Simulation summary

With DFT-r2SCAN, we obtain for Ni4Zn2AlGe in R-3m, no. 166 a shear modulus of 56 GPa and a Young's modulus of 151 GPa.
Calculations on Mg2Cr8Ir4Pd9Ag in P4/mmm, no. 123 with DFT-r2SCAN yield a shear modulus of 83 GPa and a Young's modulus of 213 GPa.
With r2SCAN+D4, we obtain for GaSeBr in P3m1 a shear modulus of 13 GPa and a Young's modulus of 34 GPa.
With DFT-r2SCAN, we obtain for TlLuO2 in R-3m, no. 166 a shear modulus of 44 GPa and a Young's modulus of 116 GPa.
With DFT-r2SCAN, we obtain for VNiB in Pnma, no. 62 a shear modulus of 179 GPa and a Young's modulus of 443 GPa.
With DFT-r2SCAN, we obtain for MgPt4Ga in I4/mmm, no. 139 a shear modulus of 67 GPa and a Young's modulus of 182 GPa.
With DFT-r2SCAN, we obtain for Y3IrIn5 in P-62m, no. 189 a shear modulus of 47 GPa and a Young's modulus of 118 GPa.
With DFT-r2SCAN, we obtain for Nb32Ge15B in Cm, no. 8 a shear modulus of 101 GPa and a Young's modulus of 258 GPa.
Calculations on Fe4Pt3Ga in I4/mmm with DFT-r2SCAN yield a shear modulus of 83 GPa and a Young's modulus of 220 GPa.
Calculations on Cu3Al4O8 in P-1 with r2SCAN+U yield a shear modulus of 79.1 GPa and a Young's modulus of 206 GPa.
Calculations on SrRu2Ge2 in I4/mmm, no. 139 with DFT-r2SCAN yield a shear modulus of 57 GPa and a Young's modulus of 140 GPa.
Calculations on Cd14GeSe16 in Cm, no. 8 with r2SCAN+rVV10 yield a shear modulus of 14 GPa and a Young's modulus of 38 GPa.
Calculations on Sc2Hf3N6 in C2/m, no. 12 with DFT-r2SCAN yield a shear modulus of 143 GPa and a Young's modulus of 347 GPa.
With r2SCAN+rVV10, we obtain for Sr3PtBO2N in P4/nmm, no. 129 a shear modulus of 64 GPa and a Young's modulus of 161 GPa.
Calculations on Fe3CoRh4 in Im-3m, no. 229 with DFT-r2SCAN yield a shear modulus of 96 GPa and a Young's modulus of 251 GPa.
Calculations on Ba2PdAl2Si3S12 in I4/mcm with DFT-r2SCAN yield a shear modulus of 12 GPa and a Young's modulus of 32 GPa.
With r2SCAN+rVV10, we obtain for In4W6N9 in P-62m, no. 189 a shear modulus of 39 GPa and a Young's modulus of 105 GPa.
With r2SCAN+rVV10, we obtain for Zn2Be2SeS3 in P21 a shear modulus of 47 GPa and a Young's modulus of 119 GPa.
Calculations on K3AsTe3 in P2_13, no. 198 with r2SCAN+rVV10 yield a shear modulus of 7 GPa and a Young's modulus of 17 GPa.
With r2SCAN+rVV10, we obtain for CaCdGe2N4 in I-4, no. 82 a shear modulus of 57 GPa and a Young's modulus of 151 GPa.
Calculations on Ti6Ni17Ge4Si3 in I4mm, no. 107 with DFT-PBEsol yield a shear modulus of 88 GPa and a Young's modulus of 231 GPa.
Calculations on Ni7Ti9O24 in P1, no. 1 with r2SCAN+U yield a shear modulus of 89 GPa and a Young's modulus of 233 GPa.
Calculations on La3Mg3HfTaO12 in P1, no. 1 with DFT-r2SCAN yield a shear modulus of 74 GPa and a Young's modulus of 191 GPa.
With r2SCAN+rVV10, we obtain for GdZn3N16H32SeCl7 in Pm a shear modulus of 11 GPa and a Young's modulus of 30 GPa.